Calculated properties

compound & space group & theory & remark & energy of mixing ΔE$_{mix}$ (reference states: Sn$_{4}$As$_{3}$S and Sn$_{4}$As$_{3}$Se, both in space group Cmmm) [meV atom⁻¹] \\
\hline
orthorhombic Sn$_{8}$As$_{6}$SeS & Immm & optPBE-vdW & doubtful: it includes the strain energy of another functional's geometry & 0.853 \\